| Compound | Symmetry | Case | Method | Remark | DMFT power factor in the paramagnetic state at 600 K [μW/(cm K²)] | Paramagnetic-state electron thermal conductivity at 600 K from dynamical mean-field theory [W/m·K] |
|---|---|---|---|---|---|---|
| Rh3NiSr2O8 | No. 166 | double counting: following, bands: r2scan, kelvin: 600 | r2SCAN+DMFT at 600 K | with mostly assumed scattering | 2.4 | 0.8 |